Calculations on the etch step (*Ge)2(*GeF)SiF + F2(g) → (*Ge)(*GeF)SiF2 + *GeF (F2 breaking the Si-Ge back bond) on Si$_{0.5}$Ge$_{0.5}$(100)(2×1) with two F per dimer (one on each atom) (1.22 nm² slab cell, reaction at the Si with starting bonds of 1.59 Å to F and 2.38, 2.38 and 2.46 Å to Ge, of which the 2.38 Å one is cleaved) with r²SCAN+rVV10 (remark: one random arrangement of the alloy) yield a length of the new silicon–fluorine bond in the reaction product of 1.58 Å and a length of the new germanium–fluorine bond in the reaction product of 1.80 Å.

Calculations on the etch step (*O)3SiF + HF(g) → (*O)2SiF2 + *OH (HF breaking the Si-O back bond) on α-cristobalite SiO$_2$(101) with a surface NH$_2$ density of 4.9 nm⁻² (simulation box with 1.63 nm² in-plane area) with r²SCAN+rVV10 (remark: the surface is metastable, as it has a lower form) yield a length of the new silicon–fluorine bond in the reaction product of 1.59 Å and a length of the new oxygen–hydrogen bond in the reaction product of 0.96 Å.